Within r²SCAN+rVV10, the reaction Ti-O + HF → Ti-F + H-O of one molecule with one Ti-O bond in amorphous TiO2 (at one 1.78 Å bond picked for a low transition state, with the attacked Ti bonded to 5 O, and the leaving O to 2 Ti at an angle of 131° to the bond, in the product) (remark: a learned potential made the glass; other bonds change too; the attacked bond doesn't fully break) is found to have a Bader charge on the attacked Ti atom of 2.36 e, a Bader charge q(O) of the leaving atom of -1.24 e, a Bader charge of the fluorine from the molecule of -0.70 e and a Bader charge q(H) of the transferred atom of 0.66 e.